DFT results

spin-polarized r2SCAN+rVV10 on geometries relaxed without spin run on shorted metal-ferroelectric-metal structure of Pca2_1 Hf0.5Zr0.5O2(001) with O-terminated RuO2(100) as top and bottom electrodes, 8 cation planes thick, ordered alloy, rutile RuO2 strained to fit the film, abrupt single-domain model, polarization counted from cubic fluorite, with 1/2 O added and 1/2 H added for each outermost cation at its top interface, at the bottom electrode (remark: the same calculation in r2SCAN+rVV10 missed its lab check; sensitive to spin; includes any change in the interface's bonding) finished: electron barrier with polarization pointing away from the electrode minus that with it pointing toward the electrode = 1.71 eV
PBEsol on r2SCAN+rVV10 geometries run on short-circuited Au(001)/PbZr0.5Ti0.5O3(001)/Au(001) capacitor with a tetragonal P4mm film, film of 17 cation planes with (Zr,Ti)O2 termination, ordered alloy, fcc Au strained to match the film, sharp interfaces with a single domain (remark: the same calculation in r2SCAN+rVV10 missed its lab check; sensitive to the k-mesh; includes any change in the interface's bonding) finished: electron barrier with polarization pointing away from the electrode minus that with it pointing toward the electrode = 1.13 eV
PBEsol with a finer k-mesh on r2SCAN+rVV10 geometries run on a shorted capacitor of polar (Pca21) ZrO2 (001) between Ti-ended TiN(111) electrodes, 8 cation planes thick, rock-salt TiN strained to fit the film, abrupt single-domain model, polarization counted from cubic fluorite, with 1 O added for each outermost cation at its top interface, at the bottom electrode (remark: the same calculation in r2SCAN+rVV10 missed its lab check; includes any change in the interface's bonding) finished: electron barrier with polarization pointing away from the electrode minus that with it pointing toward the electrode = 0.30 eV
TASK on r2SCAN+rVV10 geometries run on shorted metal-ferroelectric-metal structure of Pca2_1 Hf0.5Zr0.5O2(001) with N-terminated TiN(111) as top and bottom electrodes, 8 cation planes thick, ordered alloy, rock-salt TiN strained to fit the film, abrupt single-domain model, polarization counted from cubic fluorite, with 1 O removed for each outermost cation at its top interface, at the bottom electrode (remark: the same calculation in r2SCAN+rVV10 missed its lab check; an electrode reconstructed; includes any change in the interface's bonding) finished: electron barrier with polarization pointing away from the electrode minus that with it pointing toward the electrode = -3.20 eV
r2SCAN+rVV10 run on a shorted capacitor of polar (Pca21) Hf0.5Zr0.5O2 (001) between Si-ended CoSi2(001) electrodes, 8 cation planes thick, ordered alloy, fluorite-type CoSi2 strained to fit the film, abrupt single-domain model, polarization counted from cubic fluorite, with 1/2 F added for each outermost cation at its top interface, at the bottom electrode (remark: this method missed its lab check; the electrode is strained by up to 5.1%; an electrode reconstructed; includes any change in the interface's bonding) finished: electron barrier with polarization pointing away from the electrode minus that with it pointing toward the electrode = -0.03 eV, effective interfacial screening length = -0.002 angstrom
LDA on r2SCAN+rVV10 geometries run on zero-bias MIM junction of FE ZrO2(001) (Pca2_1) with W(110) on both sides, 8 cation planes thick, bcc W strained to fit the film, abrupt single-domain model, polarization counted from cubic fluorite, with 1 O removed for each outermost cation at its top interface, at the bottom electrode (remark: the same calculation in r2SCAN+rVV10 missed its lab check; includes any change in the interface's bonding) finished: electron barrier with polarization pointing away from the electrode minus that with it pointing toward the electrode = -0.47 eV
LDA on r2SCAN+rVV10 geometries run on shorted capacitor of wurtzite Al0.67Sc0.33N (0001) on Pt(111) and under Nb-ended NbN(111), 8 cation planes thick, ordered alloy with zigzag chains of the rarer cation, fcc Pt and rock-salt NbN strained to fit the film, abrupt single-domain model, at the bottom electrode (remark: the same calculation in r2SCAN+rVV10 missed its lab check; the top electrode is strained by up to 5.0%; a band edge is near the Fermi level in r2SCAN+rVV10, so carriers may spill into the film; includes any change in the interface's bonding) finished: electron barrier with polarization pointing away from the electrode minus that with it pointing toward the electrode = -0.59 eV
r2SCAN+rVV10 run on zero-bias MIM junction of FE Hf0.5Zr0.5O2(001) (Pca2_1) with Mo(110) on both sides, 8 cation planes thick, ordered alloy, bcc Mo strained to fit the film, abrupt single-domain model, polarization counted from cubic fluorite, with Sr in place of all the outermost cations and 1 O removed for each outermost cation at its top interface, at the bottom electrode (remark: this method missed its lab check; includes any change in the interface's bonding) finished: electron barrier with polarization pointing away from the electrode minus that with it pointing toward the electrode = 0.42 eV, effective interfacial screening length = 0.033 angstrom
TASK on r2SCAN+rVV10 geometries run on shorted parallel-plate capacitor made of (0001)-oriented WZ Al0.67Sc0.33N and (111)-oriented, titanium-terminated TiN electrodes, 8 cation planes thick, ordered alloy with zigzag chains of the rarer cation, rock-salt TiN strained to fit the film, abrupt single-domain model, with Nb in place of the metal of the electrode's first plane at its top interface, at the bottom electrode (remark: the same calculation in r2SCAN+rVV10 missed its lab check; the electrode is strained by up to 5.6%; includes any change in the interface's bonding) finished: electron barrier with polarization pointing away from the electrode minus that with it pointing toward the electrode = -1.18 eV
PBEsol on r2SCAN+rVV10 geometries run on zero-bias MIM junction of FE Hf0.5Zr0.5O2(001) (Pca2_1) with W(110) on both sides, 8 cation planes thick, ordered alloy, bcc W strained to fit the film, abrupt single-domain model, polarization counted from cubic fluorite, with 1 O removed for each outermost cation at its top interface, at the top electrode (remark: the same calculation in r2SCAN+rVV10 missed its lab check; includes any change in the interface's bonding) finished: electron barrier with polarization pointing away from the electrode minus that with it pointing toward the electrode = 0.79 eV
r2SCAN+rVV10 run on short-circuited Ru/wz-Al0.67Sc0.33N/Ru heterostructure with all layers (0001)-oriented, 8 cation planes thick, ordered alloy with zigzag chains of the rarer cation, hcp Ru strained to fit the film, abrupt single-domain model, with 1 N added for each outermost cation at its top interface, at the top electrode (remark: this method missed its lab check; includes any change in the interface's bonding) finished: electron barrier with polarization pointing away from the electrode minus that with it pointing toward the electrode = 0.51 eV, effective interfacial screening length = 0.022 angstrom
LDA on r2SCAN+rVV10 geometries run on a shorted capacitor of tetragonal (P4mm) PbZr0.5Ti0.5O3 (001) between Pd(001) electrodes, 17 cation planes thick, ending in (Zr,Ti)O2, ordered alloy, fcc Pd strained to fit the film, abrupt single-domain model (remark: the same calculation in r2SCAN+rVV10 missed its lab check; sensitive to spin; includes any change in the interface's bonding) finished: electron barrier with polarization pointing away from the electrode minus that with it pointing toward the electrode = 1.09 eV